First-principles data

At the HSE06 on r2SCAN geometries level, an H atom (of a hydroxyl; nearest O at 0.984 and 1.71 Å; its O has Zn at 2.07 Å (which has 5 O), In at 2.25 Å (4 O), In at 2.27 Å (6 O)) at an O vacancy holding two H (charge +2; as one H on metal and a hydroxyl; the missing O was bonded to 2 In and 2 Zn; nearest metals In at 1.9 Å, Zn at 2.1 Å, Zn at 2.2 Å, Ga at 3.1 Å and In at 3.2 Å) in amorphous 1:1:4 indium-gallium-zinc oxide (remark: such values missed their lab check, which had only other elements; a learned potential made the glass) shows a ²H NMR quadrupolar coupling parameter C_Q of 0.230 MHz and a quadrupolar asymmetry of 0.06. At the PBEsol ΔSCF on r2SCAN+rVV10 geometries level, a C atom (bonded to 3 H and C; one of 4 alike) of intact adsorbed SiH3(NiPr2) on hydroxyl-covered monoclinic ZrO2(-111) with a bridging OH density of 4.5 × 10¹⁴ cm⁻² (at a coverage of 0.75/nm²) (remark: its lab check passed, but had no case like this; a bond of the surface opens) shows a C 1s core-level binding energy (CLBE, from the surface's pre-adsorption vacuum level, aligned to one measured peak) of 289.04 eV. At the PBEsol on HSE06 geometries level, lanthanum at the hafnium position adjacent to a copper interstitial defect in monoclinic hafnium(IV) oxide (charge -1, spin 1/2, about C1 symmetry, nucleus: O with 4 Hf at 2.10 to 2.26 Å, 2.88 Å from the atom with the most spin) (remark: this charge is never the stable one) shows a ¹⁷O hyperfine coupling (A_xx + A_yy + A_zz)/3 of -9.83 MHz, an anisotropic part b of the ¹⁷O hyperfine interaction (A∥ = a_iso + 2b) of -6.83 MHz, a nuclear quadrupole coupling constant of ¹⁷O of -0.62 MHz and a spin density integrated over the atom's Voronoi cell of 0.060 electrons. At the harmonic transition-state theory on RPBE//rev-vdW-DF2 level, the bond scission of adsorbed CH3C that gives CH2C* and H* on rhodium (100) shows a base-10 logarithm of the forward reaction rate constant in s⁻¹ at 200 °C of 4.9, a base-10 logarithm of the forward reaction rate constant in s⁻¹ at 300 °C of 6.2, a base-10 logarithm of the forward reaction rate constant in s⁻¹ at 400 °C of 7.1 and a log10(k_rev/s⁻¹) at 300 °C, per site at unit coverages of 8.3. At the RPBE//r2SCAN+rVV10 level, the reaction O-H* + Ta(NMe2)5 → O-Ta(NMe2)4* + HNMe2 (first ligand exchange) on hydroxylated β-Ga2O3(010), with 5.8 terminal OH and 5.8 bridging OH per nm² (1.37 nm² cell) (remark: not checked against measurements) shows a ΔE_ads before reaction (negative if bound) of 1.05 eV and an E(separated products, best site found) − E(separated reactants) of 0.09 eV. At the LC-ωPBE-D3(BJ)/SMD//B3LYP-D4 level, the aqueous cleavage of the Ge-O bond of Ge(GeH3)3-OGeH3 (a cluster model of germanium's native oxide) by acid hydrolysis with H3O⁺ (3 additional explicit water molecules, 1 M etchant, associative mechanism) (remark: this method missed its lab check; no saddle was found, so a constrained structure stands in for it) shows a G(TS1) − G(separated reactants) for Ge–O formation at 25 °C of 33.1 kJ mol⁻¹. According to LAK on r2SCAN geometries, a Zn atom (bonded to 3 O at 1.82 to 1.97 Å) in amorphous 1:3:2 indium-gallium-zinc oxide (pristine, quenched model 8) (remark: such values missed their lab check; a learned potential made the glass) has a ⁶⁷Zn C_Q of 46.8 MHz. According to hybrid DFT (HSE06), silicon at the yttrium position adjacent to a missing oxygen atom in bixbyite yttrium sesquioxide (charge +2, spin 1/2, on the Y site with 6 O at a mean 2.28 Å, about C1 symmetry, nucleus: Y with 5 O at 2.19 to 2.41 Å, 4.08 Å from the atom with the most spin) (remark: hardly checked against measurements for such a metal; the orbital term is left out, and may be large; the isotropic part lacks core polarization) has an A_iso(⁸⁹Y) of -78.3 MHz and a ⁸⁹Y dipolar hyperfine coupling constant T (A∥ = A_iso + 2T) of -5.15 MHz. According to ωB97M-V//ωB97X-D3(BJ), the product complex of the gas-phase protolysis Cu(P(CH3)3)Cp + HCl → Cu(P(CH3)3)Cl + CpH (singlet) (remark: not checked against measurements) has a H − H(separated reactants) at 298 K of -87.7 kJ mol⁻¹. According to r2SCAN on HSE06 geometries, Sc on Hf's site next to Ta on Hf's site in HfZrO4 [Pc] (polar orthorhombic phase, Hf and Zr in alternate (001) planes, charge +1, spin 1/2, about C1 symmetry, nucleus: O with 2 Zr at 2.04 to 2.15 Å and 1 Hf at 2.15 Å, 2.76 Å from the atom with the most spin) (remark: in a test radical the isotropic part was over 25% off the all-electron value) has a ¹⁷O hyperfine coupling (A_xx + A_yy + A_zz)/3 of -5.75 MHz and an anisotropic part b of the ¹⁷O hyperfine interaction (A∥ = a_iso + 2b) of -4.86 MHz. At the CCSD(T)//ωB97X-D3(BJ) level, the gas-phase dissociative ionization e⁻ + MoMeCl5 → MoMeCl4 + Cl⁺ + 2 e⁻ (remark: not checked against measurements; some of this molecule's thresholds have a large triples correction) shows a thermodynamic threshold energy at 0 K of 14.27 eV. According to DFT (r2SCAN), B on Ga's site next to interstitial H in zinc-blende GaAs [F-43m] (charge -1, C3v symmetry, local vibrational mode: the 3rd highest of 4, 2-fold degenerate) has a fraction of the mode's kinetic energy localized on the defect's B atom of 0.91, a KE(As)/KE(mode) for As at 2.14 Å from defect B (maximum over 3 such atoms) of 0.02, a fraction of the mode's kinetic energy on an As atom 2.14 Å from the defect's B (2nd largest fraction among 3 such atoms) of 0.02 and a fractional contribution to the mode's kinetic energy from the 3rd largest contributor of 3 arsenic atoms 2.14 Å from the defect's boron of 0.02.